SCAN gives Ir4Mg2SrSi4 in I-42m (-3% strain applied along the [100] axis) an average DOS within approximately ±0.4 eV of the Fermi level of 0.385 states/eV per atom.
BEEF-vdW predicts that LaPdZn in Pnma (+2% uniaxial strain along [001], other dimensions held) has an average DOS within approximately ±0.4 eV of the Fermi level of 0.687 states/eV per atom.
r2SCAN-L gives LuB12 (lutetium dodecaboride) in Fm-3m an average DOS within approximately ±0.4 eV of the Fermi level of 0.075 states/eV per atom.
LDA gives Mo8Nb2Ta in C2/m (+2% (001) biaxial strain) an average DOS within approximately ±0.4 eV of the Fermi level of 0.552 states/eV per atom.
PBEsol predicts that SrCa3MgIn3 in R-3m (R-3m order with 25% unlike pairs) has an average DOS within approximately ±0.4 eV of the Fermi level of 0.540 states/eV per atom and an energy measured from that of the R3m ordering with an unlike-pair fraction of 50% of 0.813 meV/atom.
PBEsol predicts that CuAu6Al in P4/mmm has an average DOS within approximately ±0.4 eV of the Fermi level of 0.336 states/eV per atom.
optB88-vdW predicts that ZnIr2Fe in P4/mmm ((001) in-plane biaxial strain of +3%, no out-of-plane cell relaxation) has an average DOS within approximately ±0.4 eV of the Fermi level of 0.854 states/eV per atom and a largest local magnetic moment (spin contribution) of 2.604 Bohr magnetons.
PBEsol gives Ca3W2N6 in I4/mmm an average DOS within approximately ±0.4 eV of the Fermi level of 0.097 states/eV per atom.
rev-vdW-DF2 gives GaCo3Mn2S8 in R-3m (remark: not the ground state) an average DOS within approximately ±0.4 eV of the Fermi level of 0.476 states/eV per atom, a spin polarization P close to the Fermi level of -8.24 % and a largest local magnetic moment (spin contribution) of 3.636 Bohr magnetons.
BEEF-vdW gives CdZn4Hf6Si in Cmmm an average DOS within approximately ±0.4 eV of the Fermi level of 0.723 states/eV per atom.
rVV10 predicts that PbRhSc in Pnma has an average DOS within approximately ±0.4 eV of the Fermi level of 0.569 states/eV per atom.
r²SCAN predicts that Ni2FeB in Pnma (+0.5% (001) biaxial strain) has an average DOS within approximately ±0.4 eV of the Fermi level of 0.590 states/eV per atom, a spin polarization P close to the Fermi level of -42.81 % and a largest local magnetic moment (spin contribution) of 2.782 Bohr magnetons.
LDA gives Ta3Nb2CrC6 in P3m1 an average DOS within approximately ±0.4 eV of the Fermi level of 0.411 states/eV per atom, a spin polarization P close to the Fermi level of 16.55 % and a largest local magnetic moment (spin contribution) of 1.601 Bohr magnetons.
PBEsol predicts that Sn3Pb2Si in P3m1 has an average DOS within approximately ±0.4 eV of the Fermi level of 0.207 states/eV per atom.
PBEsol gives SnCdAg2Se2Te2 in Ama2 an average DOS within approximately ±0.4 eV of the Fermi level of 0.393 states/eV per atom and an E − E(Fmm2 ordering) of 59.70 meV/atom.
HSE06+D3(BJ) predicts that Ta2Hf2S5Se3 in P3m1 (pressure: 1.5 GPa) has an average DOS within approximately ±0.4 eV of the Fermi level of 0.260 states/eV per atom.
r²SCAN gives In5AlP4Bi2 in P3m1 an average DOS within approximately ±0.4 eV of the Fermi level of 0.138 states/eV per atom.
r2SCAN+D3(BJ) predicts that TaWZr2S8 in P3m1 has an average DOS within approximately ±0.4 eV of the Fermi level of 0.316 states/eV per atom, a Hill shear modulus of 25.51 GPa, a Hill-averaged Young's modulus of 65.39 GPa, a C11 of 178.5 GPa, a C12 of 65.77 GPa and a C13 of 7.51 GPa.
r2SCAN+rVV10 predicts that SnVTeS2Se in Cm has an average DOS within approximately ±0.4 eV of the Fermi level of 0.452 states/eV per atom, a spin polarization P close to the Fermi level of 41.28 % and a largest local magnetic moment (spin contribution) of 1.450 Bohr magnetons.
r²SCAN predicts that HfCo2Sn in P42/mmc (no spin) has an average DOS within approximately ±0.4 eV of the Fermi level of 0.870 states/eV per atom.
HSE03 predicts that Pd2Co9Fe in P3m1 has an average DOS within approximately ±0.4 eV of the Fermi level of 0.377 states/eV per atom, a spin polarization P close to the Fermi level of -38.32 % and a largest local magnetic moment (spin contribution) of 3.254 Bohr magnetons.
r²SCAN predicts that CrPd5Te in P4/mmm has an average DOS within approximately ±0.4 eV of the Fermi level of 0.704 states/eV per atom and a largest local magnetic moment (spin contribution) of 3.711 Bohr magnetons.
r²SCAN gives ZnMn3C2 in P63/mmc (spin-unpolarized) an average DOS within approximately ±0.4 eV of the Fermi level of 1.113 states/eV per atom and a ΔE vs. FM start of 699.4 meV per Mn atom.
HSE06 gives Nb3Si in I-4 an average DOS within approximately ±0.4 eV of the Fermi level of 0.591 states/eV per atom.
r²SCAN predicts that Co12W in Im-3 has an average DOS within approximately ±0.4 eV of the Fermi level of 0.982 states/eV per atom, a spin polarization P close to the Fermi level of -70.03 % and a largest local magnetic moment (spin contribution) of 1.797 Bohr magnetons.
BEEF-vdW predicts that Al3Ga3N4P2 in P3m1 (-4.5% strain applied along the [11-20] axis) has an average DOS within approximately ±0.4 eV of the Fermi level of 0.080 states/eV per atom.
HSE12s predicts that Cd5Ag in I4/mcm has an average DOS within approximately ±0.4 eV of the Fermi level of 0.288 states/eV per atom.
LDA predicts that Sn2CdPbTe4 in Imma has an average DOS within approximately ±0.4 eV of the Fermi level of 0.248 states/eV per atom.
r²SCAN predicts that SnInAu6 in Fmmm has an average DOS within approximately ±0.4 eV of the Fermi level of 0.322 states/eV per atom.
PBEsol gives Tl3Al9N2 in P-3m1 an average DOS within approximately ±0.4 eV of the Fermi level of 0.356 states/eV per atom.
WC gives MoO2 (molybdenum dioxide) in Pa-3 an average DOS within approximately ±0.4 eV of the Fermi level of 0.460 states/eV per atom, a spin polarization P close to the Fermi level of 28.86 % and a largest local magnetic moment (spin contribution) of 1.632 Bohr magnetons.
PBEsol predicts that TaFe2B in Cmcm has an average DOS within approximately ±0.4 eV of the Fermi level of 0.719 states/eV per atom, a spin polarization P close to the Fermi level of -16.98 %, a Hill shear modulus of 156.1 GPa, a Hill-averaged Young's modulus of 392.1 GPa, a highest Γ-point phonon frequency of the simulation cell of 623.9 1/cm and a largest local magnetic moment (spin contribution) of 1.292 Bohr magnetons.